Computed values

Formula  Space group  Case  Theory  Remark  Surface energy [J/m²]
NbW4  C2/m  (110) facet, t_film = 4.2 Å  optB88-vdW  doubtful: it includes the strain energy of another functional's geometry  3.44
Ca5Au4Ge  P4/mmm  (110) facet, t_film = 5.0 Å  DFT-HSE06  doubtful: it includes the strain energy of another functional's geometry  0.60
Mo2Ru4CuAl  R-3m  (11-20) facet, t_film = 10.6 Å  DFT-PBEsol  -  2.78
KInSbH  R3m  (11-20) surface, 6.8 Å film  DFT-HSE06  -  0.40
IrSbS  Pca21  (010) facet, t_film = 12.0 Å  r2SCAN+rVV10  -  1.88
V4WIr5  P4/mmm  (110) surface, 7.7 Å film  HISS  doubtful: it includes the strain energy of another functional's geometry  3.61
PuGe3  Pm-3m  (111) facet, t_film = 7.2 Å  SevenNet-0 (machine-learned potential)  not the ground state  0.66
CsOsNO3  Pnma  (010) surface, 10.9 Å film  HISS+SOC  doubtful: it includes the strain energy of another functional's geometry  0.11